Computed values

1. surface of dried amorphous SiO$_{2}$, with exposed Si atoms under strain and 1.4 free OH per square nanometre, C atom (bonded to H and 2 C; one of 5 alike) of intact adsorbed SiPh(OMe)3, adsorbate coverage of 0.69 per nm²: r2SCAN ΔSCF on r2SCAN+rVV10 geometries (remark: not checked against measurements; one small patch, and a learned potential made the glass; the surface is metastable, as it has a lower form; at best metastable, as a reacted form is lower) core-level C 1s binding-energy shift (relative to C bonded to H and 2 C in gaseous SiPh(OMe)3, a mean over 5 such atoms) 0.74 eV, initial-state part of the C 1s shift (relative to C bonded to H and 2 C in gaseous SiPh(OMe)3, a mean over 5 such atoms) 1.25 eV, final-state (screening) part of the C 1s shift (relative to C bonded to H and 2 C in gaseous SiPh(OMe)3, a mean over 5 such atoms) -0.51 eV